Calculated properties

* dipolar dissociation (DD) channel e⁻ + Mn(O2CH)2 → [O2CH]⁻ + [Mn(O2CH)]⁺ + e⁻ (gas phase): B2GP-PLYP-D3(BJ)//ωB97X-D3(BJ) (remark: not checked against measurements) thermochemical onset at 0 K 8.75 eV
* gas-phase dissociative ionization e⁻ + HfCp(OH) → Hf(OH)⁺ + Cp + 2 e⁻: ωB97M-V//ωB97X-D3(BJ) (remark: not checked against measurements; spin-contaminated) thermochemical onset at 0 K 10.73 eV
* the gas-phase dissociative electron attachment e⁻ + C2HCl3 → CCl2 + CHCl⁻, parent molecule: trichloroethylene: ωB97M-V//ωB97X-D3(BJ) (remark: not checked against measurements) thermochemical onset at 0 K 4.52 eV
* the gas-phase dissociative ionization e⁻ + NbF5(PH3) → NbF4(PH3)⁺ + F + 2 e⁻: r2SCAN-D4//ωB97X-D3(BJ) (remark: not checked against measurements) thermochemical onset at 0 K 12.63 eV
* the gas-phase dissociative electron attachment e⁻ + (CF3CO)2O → CF3C(O)OC(O)CF2 + F⁻, parent molecule: trifluoroacetic anhydride: PBE0-D3(BJ)//ωB97X-D3(BJ) (remark: not checked against measurements) thermochemical onset at 0 K 1.44 eV
* the gas-phase dissociative ionization e⁻ + IrCl(NH2) → IrCl⁺ + NH2 + 2 e⁻: CCSD(T)//ωB97X-D3(BJ) (remark: not checked against measurements; a ground state's spin is unsure; spin-contaminated) thermochemical onset at 0 K 12.58 eV
* gas-phase dissociative ionization e⁻ + Pt(acac) → Pt⁺ + acac + 2 e⁻, acac: acetylacetonato: B2GP-PLYP-D3(BJ)//ωB97X-D3(BJ) (remark: not checked against measurements; includes a large, rough spin-orbit shift) thermochemical onset at 0 K 11.89 eV
* the gas-phase dissociative electron attachment e⁻ + ScCl2(NEtMe) → ScCl(NEtMe) + Cl⁻: PBE0-D3(BJ)//ωB97X-D3(BJ) (remark: not checked against measurements) thermochemical onset at 0 K 1.74 eV
* Cl⁻ + NbF2⁺ ion-pair channel of gas-phase NbF2Cl under electron impact: PBE0-D3(BJ)//ωB97X-D3(BJ) (remark: not checked against measurements) thermochemical onset at 0 K 8.96 eV
* the gas-phase dissociative electron attachment e⁻ + Co(CO)2(NO) → Co(CO)2 + NO⁻: B2GP-PLYP-D3(BJ)//ωB97X-D3(BJ) (remark: not checked against measurements; the double hybrid and the other functionals disagree; spin-contaminated) thermochemical onset at 0 K 0.46 eV
* the gas-phase dissociative electron attachment e⁻ + Ru(EtCp)Me → Ru(EtCp)⁻ + CH3: ωB97M-V//ωB97X-D3(BJ) (remark: not checked against measurements; a ground state's spin is unsure) thermochemical onset at 0 K 2.59 eV
* gas-phase dissociative electron attachment e⁻ + ScHEt2 → ScEt2⁻ + H: B2GP-PLYP-D3(BJ)//ωB97X-D3(BJ) (remark: not checked against measurements) thermochemical onset at 0 K 2.41 eV
* gas-phase dissociative ionization e⁻ + ZrCl4(NHMe2) → ZrCl3(NHMe2)⁺ + Cl + 2 e⁻: r2SCAN-D4//ωB97X-D3(BJ) (remark: not checked against measurements) thermochemical onset at 0 K 10.63 eV
* dissociation of an isolated TiOCl2 molecule into TiCl2 and O⁻ upon capture of a free electron: r2SCAN-D4//ωB97X-D3(BJ) (remark: not checked against measurements) thermochemical onset at 0 K 5.36 eV
* gas-phase EI fragmentation pathway (CH2SiH3)2 + e⁻ → SiH3CH2CH2SiH2 + H⁺ + 2e⁻, parent molecule: 1,4-disilabutane: CCSD(T)//ωB97X-D3(BJ) (remark: not checked against measurements) thermochemical onset at 0 K 17.52 eV
* gas-phase dissociative ionization e⁻ + Rh(EtCp)2 → Rh(EtCp)⁺ + EtCp + 2 e⁻: ωB97M-V//ωB97X-D3(BJ) (remark: not checked against measurements) thermochemical onset at 0 K 10.06 eV